Task: estimate the HLE17 result for a neutral Ac vacancy (VAc) in LaAcCs2S4 (P2/m) (periodic cell with 32 atoms).
Answer: total magnetization of the cell 2.992 Bohr magnetons and highest spin magnetic moment among all atomic sites 0.359 Bohr magnetons

Q: What does LDA give for a neutral native Ba interstitial (Ba_i) in matlockite-type BaFCl (P4/nmm) (periodic cell with 24 atoms) (remark: doubtful: a missing or small moment may come from starting with too little spin, or none)?
A: The total magnetization of the cell is 0.000 Bohr magnetons and the highest spin magnetic moment among all atomic sites is 0.000 Bohr magnetons.

Q: What does HISS give for Ti substituting for V in Mg2VO4 (Fd-3m) (1 in 4)?
A: The total magnetization of the cell is 3 Bohr magnetons and the highest spin magnetic moment among all atomic sites is 0.814 Bohr magnetons.

Q: What does PBEsol give for neutral H in an interstitial position (H_i) in Al4SrBaO8 (Imm2) (periodic cell with 28 atoms)?
A: The total magnetization of the cell is 0.958 Bohr magnetons and the highest spin magnetic moment among all atomic sites is 0.090 Bohr magnetons.

Task: estimate the mTASK result for an Au atom occupying a Mg lattice site (AuMg) (4-fold site) in tetragonal TiMg2O4 (1 out of 8).
Answer: total magnetization of the cell 1 Bohr magnetons and highest spin magnetic moment among all atomic sites 0.476 Bohr magnetons

Task: estimate the vdW-DF-cx result for Te substituting for Cl (4-fold site) in KMgCl3 (P4/mbm) (1 in 24).
Answer: total magnetization of the cell 1 Bohr magnetons and highest spin magnetic moment among all atomic sites 0.778 Bohr magnetons

Task: estimate the r2SCAN result for a Te atom occupying a Cl lattice site (TeCl) (site 2 of 2) in Fr2AsCl5 (I4mm) (1 out of 20).
Answer: total magnetization of the cell 1 Bohr magnetons and highest spin magnetic moment among all atomic sites 0.505 Bohr magnetons

Q: What does rVV10 give for a neutral N vacancy (VN) (site 2 of 2) in CoN2O2I (Pnma) (periodic cell with 48 atoms)?
A: The total magnetization of the cell is 1 Bohr magnetons and the highest spin magnetic moment among all atomic sites is 0.732 Bohr magnetons.

Q: What does LDA+U give for a neutral F vacancy (VF) (next to 2 Ni) in a sheet of Bi2NiF8 (periodic cell with 33 atoms)?
A: The total magnetization of the cell is 5 Bohr magnetons and the highest spin magnetic moment among all atomic sites is 1.734 Bohr magnetons.

Task: estimate the TPSSh result for a neutral In vacancy (VIn) (site 1 of 3) in ordered In0.6Ga0.4N (R3m) (periodic cell with 30 atoms).
Answer: total magnetization of the cell 3 Bohr magnetons and highest spin magnetic moment among all atomic sites 0.572 Bohr magnetons

Task: estimate the r2SCAN+D3(BJ) result for As substituting for Se in BeCu2SiSe4 (I-42m) (5% As).
Answer: total magnetization of the cell 0.922 Bohr magnetons and highest spin magnetic moment among all atomic sites 0.135 Bohr magnetons

Q: What does mBEEF give for a neutral Na vacancy (VNa) in BiNaK2 (P6_3/mmc) (periodic cell with 32 atoms)?
A: The total magnetization of the cell is 1.001 Bohr magnetons and the highest spin magnetic moment among all atomic sites is 0.141 Bohr magnetons.

Task: estimate the rVV10 result for a neutral Li vacancy (VLi) in WLiRbO4 (I-4) (periodic cell with 28 atoms).
Answer: total magnetization of the cell 0.999 Bohr magnetons and highest spin magnetic moment among all atomic sites 0.095 Bohr magnetons

Q: What does LDA+U give for Se substituting for O (2-fold site) in CuSO3 (C2/m) (1 in 18)?
A: The total magnetization of the cell is 0.000 Bohr magnetons and the highest spin magnetic moment among all atomic sites is 0.560 Bohr magnetons.

Task: estimate the r2SCAN+D3(BJ) result for a neutral W vacancy (site 1 of 2) in VW2TaS8 (P3m1) (36-atom cell) (remark: doubtful).
Answer: total magnetization of the cell 4.158 Bohr magnetons

Q: What does r2SCAN+rVV10 give for Sr substituting for Y (site 2 of 3) in monoclinic Y2O3 (C2/m) (1 in 12)?
A: The total magnetization of the cell is 1 Bohr magnetons and the highest spin magnetic moment among all atomic sites is 0.500 Bohr magnetons.